Q: What does PBEsol on rescaled r2SCAN geometries give for cleavage through a sheet of interstitial F in the (111) plane of elemental rhodium (Rh) (space group #225) (F areal density 4.0 nm⁻², i.e. 1 per 4 in-plane primitive cells, uncharged cell, interlayer spacing 2.19 Å at the cut) (remark: not checked against measurements; may be of another magnetic state)?
A: The change in rigid work of separation per F atom relative to the pure crystal is -4.00 eV, the maximum traction under rigid separation (estimated at the r2SCAN peak-traction opening) is 19.9 GPa and the estimated change in peak cohesive stress (σ_max − σ_max,pure)/σ_max,pure at the r2SCAN peak-traction opening is -47.5 %.